Computed values

In2V2O7 (indium vanadium oxide) [#12], (110) face, 5.1 Å slab by HSE06 -> net spin moment 0.14 Bohr magnetons per atom
Hf2VSnSe8 [P2/m] by rVV10 (remark: not the ground state) -> net spin moment 0.08 Bohr magnetons per atom